According to CCSD(T)//ωB97X-D3(BJ), the gas-phase dissociation VO(NH2) → V(NH2) + O (remark: not checked against measurements; some of this molecule's thresholds have a large triples correction) has a bond dissociation energy D_0 of 6.54 eV. At the rev-vdW-DF2 level, an ordered monolayer of the thiol C12H23F3S (R-SH → RS* + ½ H2, R = 12,12,12-trifluorododecyl) on adsorbate-free Ru(0001) surface (molecules packed at 3.17 per nm², 1 to a cell) (remark: this kind of calculation missed its lab check) shows a film thickness from the topmost atom of the uncoated substrate to the topmost atom of the monolayer, ignoring hydrogen of 11.5 angstrom. At the HSE06 ΔSCF on r²SCAN geometries level, a Ga atom (with a share of the trapped electrons; neighbours O at 1.88, 1.91, 1.98 and 2.15 Å; nearest metal In at 2.79 Å; 3.64 Å from the defect) at interstitial H (charge -1; as a hydroxyl; nearest metals Zn at 2.5 Å, Zn at 2.5 Å, Zn at 2.5 Å, Ga at 3.2 Å and Ga at 3.2 Å) in amorphous oxide with a metal composition of In:Ga:Zn = 1:2:1 (remark: not checked against measurements; a learned potential made the glass; metals trap two of the electrons, and in HSE06 such forms are almost never as stable as charge +1; includes a lasting rearrangement of the glass; without the cell's charged background, about 0.2 eV higher per unit of positive charge) shows a Ga 2p binding energy relative to the average for gallium in the defect-free film of -0.39 eV. At the PBE0-D3(BJ)//ωB97X-D3(BJ) level, the gas-phase dissociative electron attachment e⁻ + GeMe(OMe) → Ge(OMe) + CH3⁻ (remark: not checked against measurements) shows a reaction threshold energy from thermochemistry at 0 K of 2.81 eV.